* Ba2Au4In2Ga in I4/mmm: r2SCAN orbital-resolved DOS at E_F for Ba 5d (eV⁻¹ per Ba atom) 0.56, orbital-resolved DOS at E_F for Au 5d (eV⁻¹ per Au atom) 0.052, orbital-resolved DOS at E_F for In 5s (eV⁻¹ per In atom) 0.063, orbital-resolved DOS at E_F for In 5p (eV⁻¹ per In atom) 0.67, orbital-resolved DOS at E_F for Ga 4s (eV⁻¹ per Ga atom) 0.071, orbital-resolved DOS at E_F for Ga 4p (eV⁻¹ per Ga atom) 0.30
* Sr4Ni in Pm-3m: r2SCAN orbital-resolved DOS at E_F for Sr 4d (eV⁻¹ per Sr atom) 0.63, orbital-resolved DOS at E_F for Ni 3d (eV⁻¹ per Ni atom) 0.22
* TaTe3 in P21/m: r2SCAN+rVV10 orbital-resolved DOS at E_F for Ta 5d (eV⁻¹ per Ta atom) 0.45, orbital-resolved DOS at E_F for Te 5s (eV⁻¹ per Te atom) 0.010, orbital-resolved DOS at E_F for Te 5p (eV⁻¹ per Te atom) 0.18
* GaCa₆Si₂ in Immm, no. 71: r2SCAN orbital-resolved DOS at E_F for Ca 3d (eV⁻¹ per Ca atom) 0.42, orbital-resolved DOS at E_F for Ga 4s (eV⁻¹ per Ga atom) 0.011, orbital-resolved DOS at E_F for Ga 4p (eV⁻¹ per Ga atom) 0.85, orbital-resolved DOS at E_F for Si 3p (eV⁻¹ per Si atom) 0.37
* Pt₂EuLaGe₄ in Amm2, no. 38: r2SCAN orbital-resolved DOS at E_F for La 5d (eV⁻¹ per La atom) 0.45, orbital-resolved DOS at E_F for La 4f (eV⁻¹ per La atom) 0.089, orbital-resolved DOS at E_F for Eu 5d (eV⁻¹ per Eu atom) 0.39, orbital-resolved DOS at E_F for Eu 4f (eV⁻¹ per Eu atom) 1.12, orbital-resolved DOS at E_F for Pt 5d (eV⁻¹ per Pt atom) 0.26, orbital-resolved DOS at E_F for Ge 4s (eV⁻¹ per Ge atom) 0.080
* In₃Au₅Ba₂ in Ibam, no. 72: r2SCAN orbital-resolved DOS at E_F for Ba 5d (eV⁻¹ per Ba atom) 0.47, orbital-resolved DOS at E_F for Au 5d (eV⁻¹ per Au atom) 0.069, orbital-resolved DOS at E_F for In 5s (eV⁻¹ per In atom) 0.068, orbital-resolved DOS at E_F for In 5p (eV⁻¹ per In atom) 0.62
* GaZnPd₂Ca₂ in Ibam, no. 72: r2SCAN orbital-resolved DOS at E_F for Ca 3d (eV⁻¹ per Ca atom) 0.45, orbital-resolved DOS at E_F for Pd 4d (eV⁻¹ per Pd atom) 0.16, orbital-resolved DOS at E_F for Zn 3d (eV⁻¹ per Zn atom) 0.008, orbital-resolved DOS at E_F for Ga 4s (eV⁻¹ per Ga atom) 0.077, orbital-resolved DOS at E_F for Ga 4p (eV⁻¹ per Ga atom) 0.64
* Y4PtIn12 in Im-3m: r2SCAN orbital-resolved DOS at E_F for Y 4d (eV⁻¹ per Y atom) 0.32, orbital-resolved DOS at E_F for Pt 5d (eV⁻¹ per Pt atom) 0.090, orbital-resolved DOS at E_F for In 5s (eV⁻¹ per In atom) 0.058, orbital-resolved DOS at E_F for In 5p (eV⁻¹ per In atom) 0.12
* Au₂Ba₆P in Pnnm, no. 58: r2SCAN orbital-resolved DOS at E_F for Ba 5d (eV⁻¹ per Ba atom) 0.80, orbital-resolved DOS at E_F for Au 5d (eV⁻¹ per Au atom) 0.021, orbital-resolved DOS at E_F for P 3p (eV⁻¹ per P atom) 0.30
* Ca₃Ge₂N₂ in P2₁/m, no. 11: r2SCAN orbital-resolved DOS at E_F for Ca 3d (eV⁻¹ per Ca atom) 0.090, orbital-resolved DOS at E_F for Ge 4s (eV⁻¹ per Ge atom) 0.010, orbital-resolved DOS at E_F for Ge 4p (eV⁻¹ per Ge atom) 0.21, orbital-resolved DOS at E_F for N 2p (eV⁻¹ per N atom) 0.074
* Zn₅AuBa₂ in Cmcm, no. 63: r2SCAN orbital-resolved DOS at E_F for Ba 5d (eV⁻¹ per Ba atom) 0.93, orbital-resolved DOS at E_F for Au 5d (eV⁻¹ per Au atom) 0.037, orbital-resolved DOS at E_F for Zn 3d (eV⁻¹ per Zn atom) 0.005
* Cu₂YbSr₂O₄Cl₂ in I4/mmm, no. 139: r2SCAN+U orbital-resolved DOS at E_F for Sr 4d (eV⁻¹ per Sr atom) 0.012, orbital-resolved DOS at E_F for Yb 5d (eV⁻¹ per Yb atom) 0.004, orbital-resolved DOS at E_F for Yb 4f (eV⁻¹ per Yb atom) 4.72, orbital-resolved DOS at E_F for Cu 3d (eV⁻¹ per Cu atom) 0.20, orbital-resolved DOS at E_F for O 2p (eV⁻¹ per O atom) 0.11, orbital-resolved DOS at E_F for Cl 3p (eV⁻¹ per Cl atom) 0.001